Calculated properties

## lithium thiogallate [I-42d, tetragonal]
r2SCAN meta-GGA results
lowest optical phonon at the zone centre (negative if imaginary): 122.3 cm⁻¹

## CoFeTa4 [I422, tetragonal]
EAM (force field) results
lowest optical phonon at the zone centre (negative if imaginary): 71.09 cm⁻¹

## carbon dioxide [R-3m, rhombohedral], at 6 GPa
r²SCAN+D3(BJ) results
lowest optical phonon at the zone centre (negative if imaginary): 251.2 cm⁻¹

## lithium indium oxide [R-3m, rhombohedral]
MACE-MPA-0+D3(BJ) (machine-learned potential) results
lowest optical phonon at the zone centre (negative if imaginary): 122.0 cm⁻¹